r2SCAN ΔSCF on r2SCAN+rVV10 geometries gives a C atom (bonded to N and 3 C) of intact adsorbed Ta(NtBu)(NEt2)3 on amorphous Al<sub>2</sub>O<sub>3</sub> bearing 7.2 OH groups per square nanometer (coverage = 0.45/nm2) (remark: not checked against measurements; one small patch, and a learned potential made the glass; the surface is metastable, as it has a lower form; at best metastable, as a reacted form is lower) a core-level C 1s binding-energy shift (relative to C bonded to N and 3 C in gaseous Ta(NtBu)(NEt2)3) of -0.50 eV, an initial-state part of the C 1s shift (relative to C bonded to N and 3 C in gaseous Ta(NtBu)(NEt2)3) of 0.11 eV and a final-state (screening) part of the C 1s shift (relative to C bonded to N and 3 C in gaseous Ta(NtBu)(NEt2)3) of -0.61 eV.
HSE06 ΔSCF on r2SCAN geometries predicts that O<sub>i</sub>–Mg<sub>Si</sub> in 4H-silicon carbide (4H polytype, charge -2, on the Si site with 4 C at 1.88 to 1.89 Å and the C site with 4 Si at 1.88 to 1.90 Å, atom: C with 1 O at 1.42 Å, 2 Si at 1.76 Å and 1 Mg at 2.18 Å, 1.4 Å from the defect) (remark: such values missed their lab check) has a core-level C 1s binding-energy shift (relative to the same site in the perfect crystal) of -1.18 eV and a core-level C 1s binding-energy shift (relative to the mean over C's sites in the perfect crystal) of -1.20 eV.
PBEsol ΔSCF on r2SCAN+rVV10 geometries gives a C atom (in C2H7O2Si; bonded to 3 H and Si) of the adsorbed product of the step O-SiMe(OMe)2* + H2O → O-SiMe(OH)(OMe)* + MeOH (earlier: SiMe(OMe)3 binds at O-H and loses OMe as MeOH) on amorphous SiO<sub>2</sub> bearing 4.1 OH groups per square nanometer (coverage = 0.69/nm2) (remark: not checked against measurements; one small patch, and a learned potential made the glass; the surface is metastable, as it has a lower form; the product may have lower forms) a core-level C 1s binding-energy shift (relative to C bonded to 3 H and Si in gaseous SiMe(OMe)3) of 0.00 eV.
PBEsol ΔSCF on r2SCAN+rVV10 geometries predicts that a C atom (bonded to 3 H and C; one of 2 alike) of intact adsorbed acetylacetone (enol) on adsorbate-free Cu (111) facet (coverage = 1.14/nm2) (remark: not checked against measurements) has a core-level C 1s binding-energy shift (relative to C bonded to 3 H and C in gaseous Hacac, a mean over 2 such atoms, after adding the adsorbate-free surface's work function) of -1.26 eV.